Computed values

| Compound | System | Functional | Remark | Log10 of the uptake rate on Ru(0001) over that on Al2O3 (150 °C) | Log10 of the uptake rate on Ru(0001) over that on Al2O3 (250 °C) | Log10 of the uptake rate on Ru(0001) over that on Al2O3 (350 °C) |
|---|---|---|---|---|---|---|
| Ru(0001) (clean) vs. a-Al$_2$O$_3$ (7.2 OH nm⁻²) | initial uptake of bis(cyclopentadienyl)ruthenium with no inhibitor, precursor partial pressure 10 Pa | transition-state theory on rev-vdW-DF2//r2SCAN+rVV10 (no better than guessing on published processes) | this method missed its lab check on sticking probabilities; first steps on ideal surfaces, not a film's selectivity; one patch of a glass that a learned potential made; the slab has a lower form; this approach missed its lab check on selectivity; uptake on Ru(0001) may be too high | 20.2 | 17.2 | 15.2 |